Simulation summary

When the transition state of the gas-phase ligand exchange Ir(EtCp)(CO)2 + AlCl3 → IrCl(CO)2 + Al(EtCp)Cl2 (singlet channel, step 1 out of 2) is calculated with ωB97X-D3(BJ), the Ir–C distance (bond broken in the reaction) is 2.18 Å, the Mayer bond order of the Ir–C bond broken in the reaction is 1.93, the Al–Cl distance (bond broken in the reaction) is 2.17 Å, the Mayer bond order of the Al–Cl bond broken in the reaction is 0.98, the separation of the iridium and chlorine atoms between which the reaction forms a bond is 3.00 Å and the iridium-chlorine bond order from Mayer analysis for the bond that the reaction forms is 0.12.